Simulation summary

Compound; Space group; Functional; Shear modulus [GPa]; Young modulus [GPa]
Li6MgTe4; P42/nmc; r2SCAN+rVV10; 16; 40
BC7; P63/mmc; r2SCAN+D4; 105; 258
orthorhombic CuGeO3; Pmma; r2SCAN+U+rVV10; 35; 89
LiAlC; R-3m; r2SCAN+rVV10; 109; 248